La2Co2NiPt (space group Pmna), (2,2) superlattice
functional: PET-OMat-S (machine-learned potential)
polycrystalline shear modulus in the Voigt-Reuss-Hill approximation: 27.29 GPa
E_Hill: 74.28 GPa
Poisson's ratio (Voigt–Reuss–Hill average): 0.361
polycrystalline P-wave velocity: 3.758 km/s
transverse elastic wave velocity in the polycrystal: 1.754 km/s
Debye temperature (elastic): 215.7 K

CeSnO4 (space group R-3m), (2,2) superlattice
functional: GGA-PBEsol
polycrystalline shear modulus in the Voigt-Reuss-Hill approximation: 65.94 GPa
E_Hill: 177.7 GPa
Poisson's ratio (Voigt–Reuss–Hill average): 0.347
polycrystalline P-wave velocity: 6.177 km/s
transverse elastic wave velocity in the polycrystal: 2.989 km/s
Debye temperature (elastic): 435.6 K

La2Au8InAg (space group P-4m2), (1,1) superlattice
functional: PET-OMat-S (machine-learned potential)
polycrystalline shear modulus in the Voigt-Reuss-Hill approximation: 21.76 GPa
E_Hill: 60.85 GPa
Poisson's ratio (Voigt–Reuss–Hill average): 0.398
polycrystalline P-wave velocity: 3.083 km/s
transverse elastic wave velocity in the polycrystal: 1.269 km/s
Debye temperature (elastic): 154.3 K

W4BC (space group P2/c), 1 + 1 superlattice
functional: PET-MAD-S 1.6 (machine-learned potential)
polycrystalline shear modulus in the Voigt-Reuss-Hill approximation: 150.1 GPa
E_Hill: 387.6 GPa
highest Γ-point phonon frequency of the simulation cell: 803.4 cm^-1
Poisson's ratio (Voigt–Reuss–Hill average): 0.291
polycrystalline P-wave velocity: 5.559 km/s
transverse elastic wave velocity in the polycrystal: 3.016 km/s

Sr3Ca3Sn2O (space group P-3m1), (2,2) superlattice
functional: GGA-PBEsol
polycrystalline shear modulus in the Voigt-Reuss-Hill approximation: 22.45 GPa
E_Hill: 55.60 GPa
elastic stiffness coefficient c11: 77.03 GPa
elastic stiffness coefficient c12: 17.78 GPa
elastic stiffness coefficient c13: 12.53 GPa
elastic stiffness coefficient c33: 78.99 GPa

ordered Zn0.5Cd0.5Se (space group R3m), (1,1) superlattice
functional: GGA-PBEsol
polycrystalline shear modulus in the Voigt-Reuss-Hill approximation: 20.24 GPa
E_Hill: 54.30 GPa
Poisson's ratio (Voigt–Reuss–Hill average): 0.341
polycrystalline P-wave velocity: 3.899 km/s
transverse elastic wave velocity in the polycrystal: 1.914 km/s
Debye temperature (elastic): 218.2 K

Rb2Al2BiAsH2 (space group Pc), (2,2) superlattice
functional: PET-MAD-S 1.6+D3(BJ) (machine-learned potential)
polycrystalline shear modulus in the Voigt-Reuss-Hill approximation: 20.07 GPa
E_Hill: 49.61 GPa
Poisson's ratio (Voigt–Reuss–Hill average): 0.236
polycrystalline P-wave velocity: 3.731 km/s
transverse elastic wave velocity in the polycrystal: 2.194 km/s
Debye temperature (elastic): 246.2 K

Ta2Nb2Mn3Fe (space group Pmm2), (2,2) superlattice
functional: PET-OMat-S (machine-learned potential)
polycrystalline shear modulus in the Voigt-Reuss-Hill approximation: 88.09 GPa
E_Hill: 231.4 GPa
highest Γ-point phonon frequency of the simulation cell: 267.6 cm^-1
Poisson's ratio (Voigt–Reuss–Hill average): 0.314
polycrystalline P-wave velocity: 5.414 km/s
transverse elastic wave velocity in the polycrystal: 2.822 km/s